Computed values

compound & symmetry & case & theory & remark & result & experiment \\
\hline
β-Si3N4 & P63/m & interstitial O, charge -1, spin 1/2, about Cs symmetry, nucleus: N with 3 Si at 1.74 to 1.75 Å, 2.5 Å from the atom with the most spin & HSE & this charge is never the stable one & net p-electron spin within the atom's projector augmented-wave sphere 0.043 electrons & - \\
PtSi & Pnma & (110) surface, outer planes as cut: Pt2/Si/Si/Pt at depths of 0.0/0.6/1.0/1.5 Å, axes: 5.7 × 3.6 × 6.0 Å & r2SCAN+rVV10//rev-vdW-DF2 & not checked against measurements & work function Φ 5.02 eV & PtSi (Pnma): work function 5.4 eV (approximate mid-value of reported values) \\
substitutional Y on the Se site in freestanding 2H-MoSe$_{2}$ monolayer & - & - & HSE & not checked against measurements & formation energy when neutral (from hcp Y and solid Se) 1.29 eV & - \\
O_i defect in amorphous In-Ga-Zn oxide, cation ratio In:Ga:Zn = 2:1:2 & - & at a site where it rests at charge 0 as a peroxide ion, with O bonded to Ga at 1.93 Å, In at 2.32 Å, In at 2.50 Å, and O bonded to Ga at 1.99 Å, Zn at 2.05 Å & HSE06 (relaxed in HSE06) & a learned potential made the glass; not checked against measurements, and a related check on crystals missed; one site in one model; includes a lasting rearrangement of the glass & (0/-1) acceptor level below the conduction band 0.28 eV; (-1/-2) double acceptor level below the conduction band 1.15 eV; (0/-2) transition level above the valence band 1.62 eV; (0/-1) acceptor level above the valence band 2.05 eV; (-1/-2) double acceptor level above the valence band 1.19 eV & - \\
cubic Mo & Im-3m & under [221] uniaxial tensile stress & r²SCAN & - & tensile stress (true) at 1% extension 2.71 GPa; tensile stress (true) at 2.5% extension 6.65 GPa; tensile stress (true) at 5% extension 12.4 GPa; tensile stress (true) at 7.5% extension 17.2 GPa; tensile stress (true) at 10% extension 21.0 GPa; tensile stress (true) at 12.5% extension 23.6 GPa & - \\
MoPt & Pmma & r2SCAN structure, axes b < a < c & LAK + Boltzmann transport with a constant mean free path & not checked against measurements & orbital MR (B ⊥ I, Bλ = 100 T nm, three-axis average) 0.79 %; orbital MR (B ⊥ I, Bλ = 1000 T nm, three-axis average) 24 %; longitudinal orbital magnetoresistance Δρ/ρ at Bℓ = 100 T nm, averaged over three axes 0.24 %; longitudinal orbital magnetoresistance Δρ/ρ at Bℓ = 1000 T nm, averaged over three axes 5.5 % & - \\
a free-standing (011) film of 8 cation layers cut from polar orthorhombic (Pca21) HfO2 & - & polar axis c, with 5 H2O taken up on each face per 37 Å² cell & PBEsol on r2SCAN+rVV10 geometries & not checked against measurements & E(parent bulk) − E(monoclinic P21/c bulk) 60.0 meV per cation & - \\
gaseous SiH3(OPh) & - & name: (phenoxy)silane & ωB97M-V//ωB97X-D3(BJ) & not checked against measurements; the ion is at best metastable & EA_ad -0.76 eV; vertical detachment energy of the anion 1.29 eV & - \\
a free-standing (100) film of 6 cation layers cut from antipolar orthorhombic (Pbca) ZrO2 & - & indexed on a 10.1 × 5.3 × 5.1 Å cell, in-plane lattice relaxed, with areas as cut, bare & PBEsol on r2SCAN+rVV10 geometries & not checked against measurements & surface energy (mean of both faces) 1.71 J/m²; energy with respect to the bulk monoclinic (P21/c) phase 517.7 meV per cation; E(parent bulk) − E(monoclinic P21/c bulk) 41.0 meV per cation; magnitude of the vacuum-level step across the film 0.00 eV & - \\
a-SiO$_{2}$ (4.1 OH/nm²) & - & reaction O-[C3H9Si]* + ZnEt2 → O-ZnEt* + [C3H9Si]Et (ZnEt2 = diethylzinc) at a full inhibitor layer of (dimethylamino)trimethylsilane (bound by SiMe3(NMe2) + H* → SiC3H9* + C2H7N; 2.8 per nm²), less one molecule per cell,, in-plane cell area 1.45 nm² & HSE06-D3(BJ)//r2SCAN+rVV10 & not checked against measurements; one patch of a glass that a learned potential made; the slab has a lower form & TS energy relative to separated reactants 1.58 eV; activation energy from the adsorbed state 2.35 eV; reaction energy to the adsorbed products, relative to the separated reactants -0.47 eV; reaction energy between isolated reactants and isolated products 0.19 eV & - \\
gas-phase reaction SiCl3OCH(CH2N(CH3)2)(CH3) → CH3N(CH2)CH3 + SiCl3OCHCH3 & - & - & ωB97M-V//PBE0-D3(BJ) & not checked against measurements & enthalpy of reaction at 298 K 342.5 kJ mol⁻¹ & - \\
dimer-to-monomer reaction (InCl$_{3}$)2 → InCl$_{3}$ + InCl$_{3}$ in the vapor phase & - & - & PBE0-D3(BJ)//ωB97X-D3(BJ) & not checked against measurements & 0 K bond dissociation energy 1.28 eV & - \\
W(CO)6 adsorbed on bare Cu(111) & - & coverage 1.14 per nm², reacted: split into WC5O5 (on Cu) and CO (on Cu), 1 W-C bond opened & r2SCAN+rVV10 & this method missed its lab check; other products may be lower & reactive adsorption energy from the gas (negative if exothermic) -1.73 eV & - \\
isolated neutral I–Hg diatomic system & - & zero of energy at infinitely separated atoms, lowest electronic state obtained & scalar-relativistic ωB97M-V & not checked against measurements & potential energy of interaction with the atoms 0.4 Å apart 9014.8 eV; potential energy of interaction with the atoms 0.45 Å apart 6318.8 eV; potential energy of interaction with the atoms 0.5 Å apart 4588.4 eV; potential energy of interaction with the atoms 0.6 Å apart 2582.0 eV; potential energy of interaction with the atoms 0.7 Å apart 1501.5 eV; potential energy of interaction with the atoms 0.8 Å apart 909.8 eV & - \\
bare Si(100), with buckled dimers (p(2×2)) & - & C atom (bonded to 2 H and 2 C; 2.9 Å above the adsorbate-free surface's top heavy atom) of intact adsorbed BuSH, coverage 0.85 per nm² & HSE06 ΔSCF on r2SCAN+rVV10 geometries & its lab check passed, but had no case like this & C 1s binding energy (referenced to the vacuum level of the adsorbate-free surface, calibrated to one measured line) 290.17 eV & - \\
bare Ru(0001) & - & band of the up-and-down vibration of H bonded to three Ru (one mode per cell) at the reacting site before the step Cl* + H* → HCl (earlier: HCl dissociates at a bond to H), 1.0 nm² cell & r2SCAN+rVV10 & such values missed their lab check in r2SCAN+rVV10 & harmonic vibrational frequency 1124 cm⁻¹; harmonic vibrational frequency upon H-to-D isotopic substitution 795 cm⁻¹ & - \\
amorphous SiO2 on amorphous InGaZnO4 & - & O atom (bonded to 1 Si at 1.67 Å, 1 Ga at 2.04 Å and 1 In at 2.19 Å; 0.8 Å into the amorphous InGaZnO4 from the interface) in a stack & HSE & one small model of the interface & O IAO charge (ground state) -0.86 e & - \\
O vacancy near the interface between monoclinic HfO$_{2}$(001) and amorphous SiO$_{2}$, HfO$_{2}$ on top & - & 6.2 Å into the amorphous SiO2 from interface 2, at a site bonded to 2 Si, Fermi level at the VBM of monoclinic HfO2, against O2 molecules & HISS & one site in one model; includes a wider rearrangement of the stack; not converged with the cell's size; not checked against measurements & formation energy of the +2 charge state -0.76 eV & - \\
one F atom on unsupported pristine monolayer WS$_{2}$ in the 1H phase & - & at the landing position & rev-vdW-DF2 on r2SCAN+rVV10 geometries & - & net spin magnetic moment μ$_{s}$ 1 Bohr magnetons & - \\
amorphous In-Ga oxide (In:Ga = 1:5) & - & Ga atom (bonded to 4 O at 1.82 to 1.87 Å) (the higher in coupling of 2 such), defect-free, quenched sample 2 & HSE06 on r2SCAN geometries & such values missed their lab check; a learned potential made the glass & ⁷¹Ga quadrupolar coupling constant C_Q 21.9 MHz & - \\
amorphous Zn2SiO4 & - & reaction Zn-O + H2O → Zn-OH + H-O of one molecule with one Zn-O bond, at one 2.07 Å bond picked as typical, with the attacked Zn bonded to 5 O, and the leaving O to 1 Si and 3 Zn at angles of 96°, 117° and 121° to the bond, at the transition state & r2SCAN+rVV10 & a learned potential made the glass; other bonds change too; a higher saddle may lie on the way & Bader charge on Zn at the site of attack 1.37 e; net atomic charge of the leaving O from Bader analysis -1.49 e; partial charge (Bader) on the molecule's O -1.30 e; net Bader charge on the transferring H 0.64 e & - \\
Cl/h-BN (one atom on a pristine free-standing monolayer) & - & - & r2SCAN+rVV10 & r2SCAN+rVV10 missed the one such barrier measured; bonds of the sheet break open & energy of the penetration transition state with respect to the isolated atom 8.76 eV; energy relative to ½ Cl2 (at the transition state for passing through) 10.05 eV & - \\
polar orthorhombic (Pca21) HfO2 with Al on 6.25% of the cation sites and compensating vacancies on 1.56% of the O sites & - & (001) film at -2% biaxial strain, one quasi-random Hf30Al2O63 cell, uniform polarization reversal with the polar and spacer layers swapping roles & HSE06 on r2SCAN+rVV10 geometries & - & theoretical E$_{g}$ (at the transition state) 5.57 eV & - \\
HfZrO4 & P21 & W on Hf's site, an ordered alloy & r2SCAN with HSE06 band edges & spin-orbit coupling matters here, and is left out; less sure for a partly filled d or f shell; a charge may not be stable; the host's gap may be too narrow & (0/-1) acceptor level above the valence band 4.65 eV; (0/-1) acceptor level below the conduction band 1.06 eV; (-1/-2) double acceptor level above the valence band 4.79 eV; (-1/-2) double acceptor level below the conduction band 0.92 eV; (-2/-3) triple acceptor level above the valence band 4.92 eV; (-2/-3) triple acceptor level below the conduction band 0.79 eV & - \\